Computed values

ordered PbZr0.5Ti0.5O3 (space group R3m, no. 160), Br_{O}, at the 9b lattice site, whose 1 titanium and 1 zirconium neighbours lie at a mean distance of 2.05 Å
functional: HSE06
remark: this charge state isn't settled
Br–Ti nearest-neighbour bond length for charge +1: 2.44 Å
off-centre displacement of the Br atom at charge +1: 0.35 Å
Br–Ti nearest-neighbour bond length for charge 0: 2.40 Å
off-centre displacement of the Br atom at charge 0: 0.36 Å